Simulation summary

Ag2 F8 Sr1 Zr1 [Pmmm] was studied in r²SCAN + SOC, where its VB spin splitting equals 0.00 meV, its linear spin-splitting coefficient for holes equals 0.00 eV Å, its energy separation of the spin-split conduction bands equals 0.00 meV and its conduction-band spin-splitting coefficient α equals 0.00 eV Å.

Au3 Bi2 Fr1 K2 [R-3m] was studied in r²SCAN + SOC, where its r2SCAN band gap with spin-orbit coupling equals 0.79 eV.